HfO2 in Pca21, C on O's site, charge -1, spin 1/2, on the O site with 4 Hf at a mean 2.18 Å, about C1 symmetry, nucleus: Hf with 6 O at 2.04 to 2.28 Å and 1 C at 2.19 Å, 2.19 Å from the atom with the most spin by PBEsol on HSE06 geometries (remark: the electron may be partly the host's own; the isotropic part lacks core polarization) -> ¹⁷⁷Hf Fermi contact hyperfine interaction 49.1 MHz, dipolar ¹⁷⁷Hf hyperfine coupling constant T (A∥ = a_iso + 2T) 6.97 MHz